Q: What does PET-OMat-S (machine-learned potential) give for Sn4Ge7Pb in P3m1?
A: The Voigt–Reuss–Hill shear modulus is 24.78 GPa, the VRH Young's modulus is 62.43 GPa, the elastic tensor component C11 is 76.30 GPa, the elastic tensor component C12 is 28.46 GPa, the elastic tensor component C13 is 21.96 GPa and the elastic tensor component C33 is 93.04 GPa.

Task: estimate the DFT (PBEsol) result for CuGeAsS in R3m.
Answer: DOS within ~0.2 eV of E_F 0.087 states/eV per atom, Voigt–Reuss–Hill shear modulus 35.92 GPa, VRH Young's modulus 93.46 GPa, elastic tensor component C11 132.3 GPa, elastic tensor component C12 61.17 GPa and elastic tensor component C13 40.08 GPa

Q: What does r2SCAN meta-GGA give for Sn9Si in R3m (+1% biaxial strain parallel to (0001))?
A: The DOS within ~0.2 eV of E_F is 0.045 states/eV per atom, the strain-induced change in total energy is 2.116 meV atom⁻¹ and the mean in-plane normal stress in the tension-positive convention is 0.984 GPa.

Q: What does r2SCAN+rVV10 give for Ru3Ir in Pmm2 (at the lattice parameters of Ru3Ni)?
A: The DOS within ~0.2 eV of E_F is 0.689 states/eV per atom, the mean Fermi velocity ⟨v_F⟩ is 6.644 10⁵ m/s, the ħω_p (directional average) is 8.820 eV and the (ρλ)_avg over directions is 4.809 10⁻¹⁶ Ω m².

Q: What does v2-sregTM give for CdSn3O4 in Amm2 (-1% biaxial strain parallel to (001))?
A: The DOS within ~0.2 eV of E_F is 0.074 states/eV per atom.

Q: What does DFT (PBEsol) give for MgSnBr6 in R-3 (+3% biaxial strain parallel to (0001))?
A: The average volume per atom is 29 Å³ per atom.

Task: estimate the DFT (PBEsol) result for GeCu2O4 in C2/c (+2.4% uniaxial strain along [100], other dimensions held) (remark: without LO-TO splitting).
Answer: top zone-centre optical mode 704 cm⁻¹

Q: What does r2SCAN meta-GGA give for Pd4Au in C2/m (remark: without LO-TO splitting)?
A: The top zone-centre optical mode is 211 cm⁻¹.